DFT results

We ran r2SCAN ΔSCF on a defect pair of Sr substituting for Zr and an O-site vacancy in monoclinic zirconium dioxide [P21/c] (charge -2, on the O site with 3 Zr at 2.05 to 2.16 Å, atom: Sr with 6 O at 2.30 to 2.56 Å, part of the defect) (remark: such values missed their lab check, which had only other elements) and found that its Sr 3d core-level shift with respect to Sr_Zr in the -2 charge state is 0.15 eV, its initial-state Sr 3d binding-energy shift with respect to the Sr_Zr defect with charge -2 is 0.43 eV and its core-hole screening contribution to the Sr 3d binding-energy shift with respect to substitutional Sr_Zr with charge -2 is -0.28 eV.